{"formula": "a-Al2O3 (7.2 OH/nm²)", "case": "inhibitor layer of ethanol (bound by EtOH + OH* → C2H5O* + H2O), supercell area 1.11 nm², surface density 0.9 molecules per nm²", "xc": "r2SCAN+rVV10", "remark": "one patch of a glass that a learned potential made; the slab has a lower form", "fraction of surface area covered by the molecules' vdW spheres": 0.17, "D_max of the openings in the layer [Å]": 9.8, "average layer height above the surface, taken at the molecules' uppermost atoms [Å]": 1.9}
{"formula": "bare Mo(110)", "case": "inhibitor layer of 1,2,4-triazole (bound by triazole → C2H3N3*), 1.54 nm² cell, 0.7 molecules per nm²", "xc": "r2SCAN+rVV10", "fraction of surface area covered by the molecules' vdW spheres": 0.18, "D_max of the openings in the layer [Å]": 9.2, "average layer height above the surface, taken at the molecules' uppermost atoms [Å]": 2.7}
{"formula": "pristine Ru(0001)", "case": "inhibitor layer of (diethylamino)trimethylsilane (bound by SiMe3(NEt2) → SiC7H18N* + ½ H2), supercell area 1.57 nm², surface density 0.6 molecules per nm²", "xc": "r2SCAN+rVV10", "remark": "a molecule has in effect broken", "fraction of surface area covered by the molecules' vdW spheres": 0.34, "D_max of the openings in the layer [Å]": 7.0, "average layer height above the surface, taken at the molecules' uppermost atoms [Å]": 4.8}
{"formula": "methylated amorphous SiO2 (a model of SiOCH), with 2.8 Si-CH3 and 1.4 OH per nm²", "case": "full inhibitor layer of 1,2,4-triazole (bound by triazole + OH* → C2H2N3* + H2O), 1.45 nm² cell, 0.7 molecules per nm²", "xc": "r2SCAN+rVV10", "remark": "another form might fill its gaps; one patch of a glass that a learned potential made; the slab may have a lower form; this layer may not form", "fraction of surface area covered by the molecules' vdW spheres": 0.14, "D_max of the openings in the layer [Å]": 11.1, "average layer height above the surface, taken at the molecules' uppermost atoms [Å]": 1.6}
{"formula": "a-HfO2 (6.7 OH/nm²)", "case": "inhibitor layer of (diethylamino)trimethylsilane (bound by SiMe3(NEt2) + H* → SiC3H9* + C4H11N), supercell area 1.19 nm², surface density 0.8 molecules per nm²", "xc": "r2SCAN+rVV10", "remark": "one patch of a glass that a learned potential made", "fraction of surface area covered by the molecules' vdW spheres": 0.25, "D_max of the openings in the layer [Å]": 8.9, "average layer height above the surface, taken at the molecules' uppermost atoms [Å]": 3.9}
{"formula": "amorphous Si3N4 with 4.3 F and 4.3 NH per nm²", "case": "inhibitor layer of butanethiol (bound by BuSH → C4H9S* + H*, opening a bond of the surface), 1.16 nm² cell, 0.9 molecules per nm²", "xc": "r2SCAN+rVV10", "remark": "one patch of a glass that a learned potential made; sensitive to the site; the slab has a lower form; this layer may not form", "fraction of surface area covered by the molecules' vdW spheres": 0.31, "D_max of the openings in the layer [Å]": 7.5, "average layer height above the surface, taken at the molecules' uppermost atoms [Å]": 3.7}